Simulation summary

We ran GGA-PBEsol on a (11-20)-oriented film of RuAgCu2 (~8 Å thick, outermost Ag replaced by Rh) and found that its workfunction is 4.6 eV. When the BaPdP (11-20) surface (#187) (8.3 Å thick layer) is calculated with r²SCAN+SOC, the workfunction is 3.0 eV. We ran SCAN+rVV10 on the (100) surface of Rh3Sn4 (C2/m) (12.5 Å film) and found that its workfunction is 4.4 eV. We ran LDA on the Ti3B4 (010) surface (#71) (8.1 Å thick layer) and found that its workfunction is 4.5 eV. We ran GGA-PBEsol on the (110) surface of MnPdGa2 (P4/mmm) (7.9 Å film) and found that its workfunction is 4.7 eV. When the Ta4WRu (110) surface (#123) (9.0 Å thick layer) is calculated with optB88-vdW, the workfunction is 4.3 eV. We ran LDA on the Ta5Mo (010) surface (#65) (13.8 Å thick layer) and found that its workfunction is 5.0 eV. When the Li2PtAl (110) surface (#216) (10.6 Å thick layer) is calculated with HSE12s, the workfunction is 3.8 eV. When the Pd6SnTe2 (10-10) surface (#189) (19.3 Å thick layer) is calculated with r²SCAN, the workfunction is 4.6 eV. When the HfPd2Ag (110) surface (#123) (7.2 Å thick layer) is calculated with GGA-PBEsol, the workfunction is 4.5 eV. When the (010) surface of FeGaGe (Fddd) (6.4 Å film) is calculated with HSE12s, the workfunction is 3.9 eV. When the Sc6Se5S (010) surface (#12) (5.7 Å thick layer) is calculated with r²SCAN+D3(BJ), the workfunction is 3.0 eV. We ran BEEF-vdW on the Zr2PtGe2 (100) surface (#127) (13.1 Å thick layer) and found that its workfunction is 3.8 eV. When the MgZr (101) surface (#129) (8.7 Å thick layer) is calculated with r²SCAN+SOC, the workfunction is 3.5 eV. When the Mo3IrPt2 (100) surface (#10) (14.6 Å thick layer) is calculated with GGA-PBEsol, the workfunction is 5.2 eV. When the (100) surface of Ni4Cu3Zn (I4/mmm) (5.9 Å film) is calculated with r²SCAN+rVV10 (remark: doubtful: the cells may be in different spin or electronic states, so their differences needn't come from the stated change), the workfunction is 5.1 eV. When the Hf4MnFe3 (110) surface (#123) (4.4 Å thick layer) is calculated with PBEsol+SOC, the workfunction is 4.1 eV. When the (010) surface of Zr4Co (Ibam) (12.6 Å film) is calculated with HSE06, the workfunction is 3.5 eV. When the (11-20) surface of Ag3Al (R-3m) (7.2 Å film) is calculated with LDA, the workfunction is 4.6 eV. We ran AM05 on the (100) surface of VCu2 (I4/mmm) (8.8 Å film) (remark: doubtful) and found that its workfunction is 3.9 eV. We ran HISS+SOC on the Zr2PtGe (010) surface (#11) (7.8 Å thick layer) and found that its workfunction is 3.8 eV. We ran BEEF-vdW on the Sc6NiGa5 (010) surface (#65) (6.9 Å thick layer) (remark: doubtful: the result may have an error that comes from the set-up or the analysis) and found that its workfunction is 4.3 eV. We ran LDA+U on a (001)-oriented film of ErTiGe (thickness ≈ 8 Å) and found that its workfunction is 2.9 eV. When the (010) surface of CrIr5 (Cmmm) (5.7 Å film) is calculated with HSE06, the workfunction is 5.3 eV. When the RhPdZnGa (110) surface (#99) (6.4 Å thick layer) is calculated with HSE12, the workfunction is 4.6 eV. We ran r²SCAN on the YRh2Bi2 (010) surface (#59) (4.7 Å thick layer) and found that its workfunction is 3.5 eV. We ran optB88-vdW on the TaNi5 (100) surface (#12) (3.8 Å thick layer) (remark: doubtful) and found that its workfunction is 4.5 eV. When the FeZn2 (110) surface (#139) (5.5 Å thick layer) is calculated with LDA, the workfunction is 3.8 eV. We ran MS-PBEl on a (110)-oriented film of TiV2 (~9 Å thick, outermost Ti replaced by Sc) and found that its workfunction is 3.8 eV. When the URuGa (10-10) surface (#189) (5.8 Å thick layer) is calculated with GGA-PBEsol, the workfunction is 3.3 eV. We ran optPBE-vdW on the Ba4Mg5Y (110) surface (#123) (11.6 Å thick layer) and found that its workfunction is 2.8 eV. We ran LDA on the (100) surface of Ti2RhSi2 (C2/m) (8.6 Å film) and found that its workfunction is 4.1 eV.